Gd2O3 in R-3c, (0001) surface, 7.5 Å film by PET-OMat-S (machine-learned potential) → surface energy 1.15 J/m2
Cu1 Ir1 in P-6m2 by PBEsol → lowest optical phonon at the zone centre (negative if imaginary) 107.1 cm⁻¹
Al2 As1 Ga2 Sb3 in Pm, neutral Ga<sub>Sb</sub> (site 1 of 3), 32 atoms per supercell, pure elements as reference by PBEsol (remark: doubtful) → defect formation energy 1.51 eV
buetschliite (K<sub>2</sub>CaC<sub>2</sub>O<sub>6</sub>), neutral Vac<sub>C</sub>, calculated in a cell of 33 atoms by r2SCAN → net spin moment of the cell 2 μB, largest spin moment on one atom 0.761 μB
Al3 Ga2 P5 in Cm, Zn<sub>Al</sub> (site 1 of 3), 16.7% Zn substitution by PBEsol → theoretical gap between filled and empty levels 0.000 eV
Be1 Co2 Si1(110) in Fm-3m, film 7.5 angstroms in thickness by PBEsol → mean distance to the nearest neighbour 2.267 Å, distance between the film's outermost nuclei 5.781 Å, shortest distance between two atoms 2.238 Å
cubic BaTiO3 in Pm-3m by HSEsol → theoretical band gap 3.14 eV; vs measured: band gap 3.41 eV (thermal gap from high-temperature equilibrium conductivity (above 600 C), conductivity minimum vs PO2)
Ti2SiGe in P21/m, neutral Ti vacancy (site 4 of 4), 32-atom cell, from the pure elements by PBE (remark: doubtful: it includes the strain energy of another functional's geometry) → defect formation energy 2.21 eV